Simulation summary

| crystal | space group | system | theory | remark | result |
|---|---|---|---|---|---|
| sp²-bonded a-BN | - | one He atom, bottleneck geometry for a single cell: centre to nearest atom of the empty glass 2.19 Å, ring composition 9 B and 9 N, shortest guest–glass separation He···N 2.30 Å | r²SCAN+rVV10 | the glass is a bond-switching model | hop distance over the barrier 4.6 Å; net displacement of the most displaced host atom in the barrier-crossing event 0.1 Å; hopping barrier for that one jump from its shallower minimum, using coarser settings 0.31 eV; migration energy Em for that individual jump from its deeper side, computed with coarser settings 0.32 eV |
| Al2Y | Fd-3m, cubic | antisite mixing between the sublattices, LRO parameter 0.76, ordered = 1, random = 0, no phonons, orientation-averaged | PBEsol + Kubo-Greenwood | not checked against measurements | ρ0 144 uOhm cm |
| gas-phase dissociative ionization e⁻ + Mo(iPrCp) → Mo⁺ + iPrCp + 2 e⁻ | - | - | PBE0-D3(BJ)//ωB97X-D3(BJ) | not checked against measurements | thermochemical threshold Eth(0 K) 9.33 eV |
| SbH3 on clean Cu(111) | - | adsorbed as the whole molecule, 1.14 per square nanometre | vdW-DF2 | the same calculation in r2SCAN+rVV10 missed its lab check; at best metastable, as a reacted form is lower in r2SCAN+rVV10 | Ead (negative values indicate attraction to the surface) -0.30 eV |